First-principles data

We ran HSE06 + SOC on hole transport in Ca1 O7 P2 Pd1 (space group Imma, orthorhombic) and found that its thermopower S with 1e+18 carriers/cm³ at 900 K is 716 uV/K, its thermopower S with 1e+19 carriers/cm³ at 900 K is 518 uV/K, its thermopower S with 1e+20 carriers/cm³ at 900 K is 318 uV/K and its thermopower S with 1e+21 carriers/cm³ at 900 K is 106 uV/K.

When Na2 O12 P4 Sr1 (space group P4/nbm, tetragonal) is calculated with r²SCAN, the ω_max is 1351 cm^-1, the highest LO phonon frequency at Γ is 1349 cm^-1, the average phonon frequency ⟨ω⟩ is 492 cm^-1, the Θ_D from the first moment of the phonon DOS is 943 K, the largest phonon band gap is 79 cm^-1 and the zero-point energy is 91.4 meV/atom.

We ran r²SCAN on O7 Sb1 Tb3 (space group Cmcm, orthorhombic) and found that its O a-axis RMS displacement at 298 K is 0.093 Å, its rms displacement of O along the b axis at 298 K is 0.082 Å and its √⟨u_c²⟩ of O at 298 K is 0.074 Å.

When ZnCo3O7 (space group R-3) is calculated with r²SCAN+U, the ω_max is 724 cm^-1, the highest LO phonon frequency at Γ is 712 cm^-1, the average phonon frequency ⟨ω⟩ is 433 cm^-1, the Θ_D from the first moment of the phonon DOS is 831 K, the largest phonon band gap is 14 cm^-1 and the zero-point energy is 80.6 meV/atom.

When Ba3AlN3 (space group P63/m) (at 600 K) is calculated with r²SCAN, the cutoff frequency for 50% of the phonon heat transport in 100 nm grains is 43 cm^-1 and the cutoff frequency for 90% of the phonon heat transport in 100 nm grains is 222 cm^-1.

When Mo2 S4 Se2 V1 (space group P3m1, trigonal) is calculated with r²SCAN+rVV10 (remark: has imaginary modes; without LO-TO splitting), the highest Γ-point phonon frequency is 465 cm^-1.

When electrons in the conduction band of S1 Se2 Zn3 (space group Cc, monoclinic) is calculated with r²SCAN + SOC, the thermopower S with 1e+18 carriers/cm³ at 600 K is -342 uV/K, the thermopower S with 1e+19 carriers/cm³ at 600 K is -160 uV/K and the thermopower S with 1e+20 carriers/cm³ at 600 K is -49 uV/K.

We ran r²SCAN on Ag1 Mg1 O4 P1 (space group I4̄, tetragonal) (remark: signs depend on the cell's orientation) and found that its r13 is 3.08 pm/V, its r51 is 2.32 pm/V, its r63 is -0.66 pm/V and its r41 is -0.53 pm/V.

We ran r²SCAN+U and HSE06 on SrNi(SeO4)2 (space group R-3) and found that its ω_LO,max is 914 cm^-1.

When Ca2 Ge7 O16 (space group P4̄b2, tetragonal) (at T = 300 K) is calculated with r²SCAN, the third-order force as a percentage of the second-order force for classical thermal displacements is 13, the % of heat-carrying phonon scattering from 4ph processes is 16 and the coherences' conductivity κ_C as a percentage of total lattice thermal conductivity is 24.

When electrons in the conduction band of B2 Dy1 Ir3 (space group P6/mmm, hexagonal) is calculated with HSE, the (PF/τ)_max (300 K) is 2.0 ×10¹⁰ W/(m K² s), the (PF/τ)_max (600 K) is 6.0 ×10¹⁰ W/(m K² s) and the (PF/τ)_max (900 K) is 11 ×10¹⁰ W/(m K² s).

We ran r²SCAN+rVV10 on S1 Se2 Zr1 (space group P2₁/m, monoclinic) (at T = 600 K) and found that its frequency below which phonons contribute 50% of κ_L is 44 cm^-1 and its frequency below which phonons contribute 90% of κ_L is 113 cm^-1.